DFT results

Ta3WN4 [Imm2], (100) surface, 5.8 Å film by PBEsol → vacuum work function 4.48 eV
ScTaGa₂As₂ (scandium tantalum gallium arsenide) [F222, #22], (1 1 0) slab, t_film = 4.4 Å by PBE+rVV10L → vacuum work function 4.14 eV
GaInCuLiO$_4$ [P3m1] by r²SCAN (remark: doubtful: it includes the strain energy of another functional's geometry) → E$_{form}$ -1.59 eV per atom
Bi3Se4 [R-3m], sheet, 1 layer by PBE+D3(BJ) → mean distance to the closest neighbouring atom 2.903 angstrom, vertical distance between the top and bottom atoms 10.06 angstrom, a-axis lattice constant 4.288 angstrom